First-principles data

DFT-r2SCAN run on PbMgOsO6 (space group P312) finished: permittivity at 633 nm (ε1) = 4.4, permittivity at 633 nm (ε2) = 6.0
DFT-r2SCAN run on YZr4Rh5 (space group P4/mmm) finished: permittivity at 633 nm (ε1) = -1.8, permittivity at 633 nm (ε2) = 12
DFT-r2SCAN run on HfPd4Al5 (space group P4/mmm) finished: permittivity at 633 nm (ε1) = -5.8, permittivity at 633 nm (ε2) = 12
DFT-r2SCAN run on Cu2Ag (space group I4/mmm) finished: permittivity at 633 nm (ε1) = -13, permittivity at 633 nm (ε2) = 6.2
DFT-r2SCAN run on EuS (space group Pm-3m) finished: permittivity at 633 nm (ε1) = 5.3, permittivity at 633 nm (ε2) = 0.73
DFT-r2SCAN run on Sr3Mg4Ag4 (space group Immm) finished: permittivity at 633 nm (ε1) = -12, permittivity at 633 nm (ε2) = 8.1
DFT-r2SCAN run on Ru2ZnSi (space group Fm-3m) finished: permittivity at 633 nm (ε1) = -2.1, permittivity at 633 nm (ε2) = 4.0
DFT-r2SCAN run on Y5Rh2Ag (space group I4/mcm) finished: permittivity at 633 nm (ε1) = -3.9, permittivity at 633 nm (ε2) = 16
DFT-r2SCAN run on ScZrCu (space group Fmmm) finished: permittivity at 633 nm (ε1) = -14, permittivity at 633 nm (ε2) = 22
DFT-r2SCAN run on Nb2RhIr3 (space group Cmmm) finished: permittivity at 633 nm (ε1) = 11, permittivity at 633 nm (ε2) = 41
DFT-r2SCAN run on Ti2Ta3B6 (space group Cmmm) finished: permittivity at 633 nm (ε1) = 1.8, permittivity at 633 nm (ε2) = 23
r2SCAN+rVV10 run on LaYC (space group Pmmn) finished: permittivity at 633 nm (ε1) = 6.5, permittivity at 633 nm (ε2) = 12
DFT-r2SCAN run on NiCu2Al3 (space group Cmmm) finished: permittivity at 633 nm (ε1) = -3.2, permittivity at 633 nm (ε2) = 31
DFT-r2SCAN run on NbMo3B4 (space group Amm2) finished: permittivity at 633 nm (ε1) = -2.1, permittivity at 633 nm (ε2) = 19
DFT-r2SCAN run on Cu2PSe4 (space group I-42m) finished: permittivity at 633 nm (ε1) = 7.5, permittivity at 633 nm (ε2) = 3.0
DFT-r2SCAN run on PdPtBi2 (space group P-3m1) finished: permittivity at 633 nm (ε1) = -14, permittivity at 633 nm (ε2) = 17
DFT-r2SCAN run on Ca3Zn4In2 (space group C2/m) finished: permittivity at 633 nm (ε1) = -13, permittivity at 633 nm (ε2) = 15
r2SCAN+rVV10 run on La4ScTe5 (space group R-3m) finished: permittivity at 633 nm (ε1) = 0.41, permittivity at 633 nm (ε2) = 3.7
DFT-r2SCAN run on CeMoN3 (space group Pnma) finished: permittivity at 633 nm (ε1) = 8.2, permittivity at 633 nm (ε2) = 16
DFT-r2SCAN run on Sr2Au3Ga4Sb (space group P-4m2) finished: permittivity at 633 nm (ε1) = -5.8, permittivity at 633 nm (ε2) = 17
DFT-r2SCAN run on TmNiIn (space group P-62m) finished: permittivity at 633 nm (ε1) = 1.4, permittivity at 633 nm (ε2) = 17
DFT-r2SCAN run on Rh6ZnGa5 (space group Cmmm) finished: permittivity at 633 nm (ε1) = 4.3, permittivity at 633 nm (ε2) = 15
DFT-r2SCAN run on La3Zn2Si2 (space group C2/m) finished: permittivity at 633 nm (ε1) = 3.4, permittivity at 633 nm (ε2) = 20
DFT-r2SCAN run on Nb2IrB2 (space group Immm) finished: permittivity at 633 nm (ε1) = 0.11, permittivity at 633 nm (ε2) = 25